Computed values

Within HSE06, a neutral vacancy on the sulfur sublattice (VS) (next to 1 Cr and 2 Ta) in Ta2CrS6 [C2/m, no. 12] (36-atom supercell) is found to have a density of states within about 0.4 eV of the Fermi level of 0.106 states/eV per atom, a spin polarisation near the Fermi level of -74.97 %, a net spin moment of the cell of 8.002 μB and a largest spin moment on one atom of 2.871 μB.
Within OFR2, a cadmium dopant on a copper site (CdCu) in Ni3CuO [Pm-3m, no. 221] (substituted fraction x = 1/8) is found to have a density of states within about 0.4 eV of the Fermi level of 1.050 states/eV per atom.
A neutral Ir-on-Pt antisite in Mo6IrPt [Pm-3] (32-atom cell) was studied in r2SCAN, where its density of states within about 0.4 eV of the Fermi level equals 1.050 states/eV per atom.
Within PBEsol, a palladium dopant on a platinum site (PdPt) in Pt2Al [Fm-3m, no. 225] (substituted fraction x = 1/16) is found to have a density of states within about 0.4 eV of the Fermi level of 0.293 states/eV per atom.
Within PBEsol, an yttrium dopant on a barium site (YBa) in Ba2SrInO [P4/mmm, no. 123] (substituted fraction x = 1/12) is found to have a density of states within about 0.4 eV of the Fermi level of 0.618 states/eV per atom.
An indium dopant on a gallium site (InGa) (5-fold site) in Ca2CuGa3Al4 [C222, no. 21] (substituted fraction x = 1/9) was studied in PBEsol, where its density of states within about 0.4 eV of the Fermi level equals 0.277 states/eV per atom.
A carbon dopant on a boron site (CB) in BaPt4B4 [I4/m, no. 87] (substituted fraction x = 1/12) was studied in HSE06, where its density of states within about 0.4 eV of the Fermi level equals 0.183 states/eV per atom.
Within r2SCAN, a lithium dopant on a gold site (LiAu) in SrAuSi [P-6m2, no. 187] (substituted fraction x = 1/8) is found to have a density of states within about 0.4 eV of the Fermi level of 0.508 states/eV per atom.
Within LDA (VWN), Cu3Au-type NbIr3 is found to have a density of states within about 0.4 eV of the Fermi level of 0.457 states/eV per atom.
Within LDA, Ir7Pt [Fm-3m, no. 225] is found to have a density of states within about 0.4 eV of the Fermi level of 1.064 states/eV per atom.
Within r2SCAN+D3(BJ), the neutral iridium self-interstitial (Ir_i) in La2TiIr4Ge3 [P-4m2, no. 115] (30-atom supercell) is found to have a density of states within about 0.4 eV of the Fermi level of 0.517 states/eV per atom.
A copper dopant on a cobalt site (CuCo) in BaCo2P4 [I4/mmm, no. 139] (substituted fraction x = 1/8) was studied in WC, where its density of states within about 0.4 eV of the Fermi level equals 0.566 states/eV per atom.
A cadmium dopant on a magnesium site (CdMg) (next to 3 Mg, 3 Pd and 1 Zn) in Mg6Pd2Zn [P-3m1, no. 164] (substituted fraction x = 1/24) was studied in r2SCAN, where its density of states within about 0.4 eV of the Fermi level equals 0.283 states/eV per atom.
Ru2CuCo2 [Cm, no. 8] was studied in PBEsol, where its density of states within about 0.4 eV of the Fermi level equals 1.242 states/eV per atom, its spin polarisation near the Fermi level equals -13.28 % and its largest spin moment on one atom equals 1.349 μB.
Within HSE06, neutral magnesium on the strontium site (MgSr) (next to 12 Ag, 3 Mg and 1 Sr) in Sr3MgAg8 [Cm, no. 8] (36-atom supercell) is found to have a density of states within about 0.4 eV of the Fermi level of 0.400 states/eV per atom.
Within r2SCAN-L, Ir4Cu3O12 [Im-3, no. 204] is found to have a density of states within about 0.4 eV of the Fermi level of 0.777 states/eV per atom.
Within r2SCAN+rVV10, CrPt9Ga2 [P4/mmm] is found to have a density of states within about 0.4 eV of the Fermi level of 0.770 states/eV per atom, a spin polarisation near the Fermi level of 30.81 % and a largest spin moment on one atom of 3.140 μB.
A neutral Ni vacancy in NiCo2S4 [Fd-3m] (28-atom cell) was studied in r2SCAN-L, where its density of states within about 0.4 eV of the Fermi level equals 0.622 states/eV per atom.
Within r2SCAN, a palladium dopant on a cobalt site (PdCo) in hexagonal MnCoGe (substituted fraction x = 1/12) is found to have a density of states within about 0.4 eV of the Fermi level of 0.445 states/eV per atom, a spin polarisation near the Fermi level of -13.83 %, a net spin moment of the cell of 51.79 μB and a largest spin moment on one atom of 3.714 μB.
Within r2SCAN, Cu2HgSnS2Te2 [Fmm2, no. 42] is found to have a density of states within about 0.4 eV of the Fermi level of 0.156 states/eV per atom.
Within PBEsol, a neutral vacancy on the oxygen sublattice (VO) (next to 1 In and 2 Sc) in Sc2IrInO8 [Cmmm, no. 65] (24-atom supercell) is found to have a density of states within about 0.4 eV of the Fermi level of 0.474 states/eV per atom.
Ca2Ir2GeSi [P4mm, no. 99] was studied in r2SCAN+rVV10, where its density of states within about 0.4 eV of the Fermi level equals 0.445 states/eV per atom.
Within r2SCAN+D3(BJ)-ATM+SOC, a tin dopant on a silicon site (SnSi) (9-fold site) in BaRh6Si4 [P-6m2, no. 187] (dopant: Sn, 25%) is found to have a density of states within about 0.4 eV of the Fermi level of 0.364 states/eV per atom.
Hf3Zr2N5 [Cm, no. 8] was studied in HSE06, where its density of states within about 0.4 eV of the Fermi level equals 0.260 states/eV per atom.